Task: estimate the r2SCAN+rVV10 result for Pt3Ge(101) (I4/mcm) on an Au(100) (Fm-3m) substrate.
Answer: work of interfacial separation 2.72 J/m2, shortest interatomic distance across the interface 2.53 Å and junction contact potential 0.156 eV

Q: What does r2SCAN+rVV10 with HSE06 band edges give for PtTeSe/antimonene bilayer?
A: The conduction band discontinuity ΔEc (positive if higher in the top layer) is -0.780 eV.

Task: estimate the r2SCAN, with a whole hole result for rock-salt scandium monocarbide (Fm-3m, #225) (element: C, hole: whole).
Answer: C K-edge E0 (first inflection, FCH) 280.3 eV, position of the lowest-energy peak in the carbon K-edge X-ray absorption spectrum calculated with a full 1s core hole 280.7 eV, absorption cross-section at the first C K-edge peak with a full core hole 1.340 Mb and C K-edge XANES main peak position with a full core hole 294.5 eV

Task: estimate the r2SCAN+rVV10 with HSE06 band edges result for TeO2(101) (P41212) deposited on PdS(001) (P42/m).
Answer: valence band discontinuity ΔEv (positive if higher in the film) -1.83 eV and conduction band discontinuity ΔEc (positive if higher in the film) 1.41 eV